First-principles data

Task: estimate the r²SCAN result for Hf_Ta (site 3 of 3) in Ta₃VO₁₀ (Amm2) (1 in 9) (remark: doubtful).
Answer: substitution energy 0.72 eV

Task: estimate the r²SCAN result for In_Ag in NaAg₂ (P6/mmm) (1 in 18).
Answer: substitution energy -0.36 eV

Q: What does RPBE give for Ga_In (site 2 of 2) in CuIn₂Al₃O₈ (P1) (1 in 4) (remark: doubtful: it includes the strain energy of another functional's geometry)?
A: The substitution energy is -0.60 eV.

Q: What does r2SCAN+D4 give for Sb_Se (site 1 of 3) in Zn₆S₂Se₃Te (P3m1) (1 in 9) (remark: doubtful: it includes the strain energy of another functional's geometry)?
A: The substitution energy is 2.66 eV.

Q: What does GGA-PBEsol give for Si_Ga in ordered Ga₀.₅Al₁.₅O₃ (R3) (1 in 4)?
A: The substitution energy is 1.45 eV.

Q: What does r²SCAN give for Pb_Ga (next to 4 Bi) in InGa₂SbBi₂ (P3m1) (1 in 8)?
A: The substitution energy is 0.60 eV.

Q: What does LDA give for I_Se (next to 3 Mo) in SnMoSe₄ (P6̄m2) (1 in 16)?
A: The substitution energy is 0.50 eV.

Task: estimate the GGA-PBE result for Cr substituting for W in WGeSi (I4mm) (1 in 9).
Answer: substitution energy 0.18 eV

Q: What does GGA-PBEsol give for Sb_Ge in a sheet of GeTiO₃ (1 in 6)?
A: The substitution energy is 0.90 eV.

Task: estimate the GGA-PBE result for Ag_Mg in MgSnSSe (R3m) (1 in 7) (remark: doubtful: it includes the strain energy of another functional's geometry).
Answer: substitution energy 2.39 eV

Task: estimate the GGA-PBEsol result for B_Ge in germanium(IV) nitride (I4̄3d) (1 in 12).
Answer: substitution energy 0.19 eV

Task: estimate the PBE+D3(BJ) result for Au substituting for Cd in wurtzite CdS (P63mc) (1 in 18) (remark: doubtful: it includes the strain energy of another functional's geometry).
Answer: substitution energy 2.49 eV

Task: estimate the rVV10 result for As_Se in ordered Hf₀.₅Zr₀.₅SSe (P3̄m1) (1 in 8) (remark: doubtful: it includes the strain energy of another functional's geometry).
Answer: substitution energy 1.96 eV

Q: What does GGA-PBEsol give for P_C in TiTaC₂ (R3̄m) (1 in 14)?
A: The substitution energy is 1.41 eV.

Task: estimate the LDA result for As_Se in ordered SnS₁.₅Se₀.₅ (Imm2) (1 in 4) (remark: doubtful: it includes the strain energy of another functional's geometry).
Answer: substitution energy 1.56 eV

Q: What does LDA give for Al_Cd in ordered Cd₀.₅Zn₀.₅SnO₃ (R3) (1 in 4) (remark: doubtful)?
A: The substitution energy is -3.10 eV.